Mo(110) (clean surface), surface Mo atom (bonded to 10 Mo, and to O of the adsorbate; 0.1 Å above the adsorbate-free surface's top heavy atom; one of 2 alike) beside the adsorbed product of the step OMe* → H2C=O* + H* (earlier: OMe is adsorbed alone), coverage 0.89 per nm² by r2SCAN+rVV10 (remark: the product may have lower forms) => min. Mo-Mo bond distance 2.67 angstrom, longest Mo–Mo bond length 3.19 angstrom, bond length between surface Mo and adsorbate O 2.20 angstrom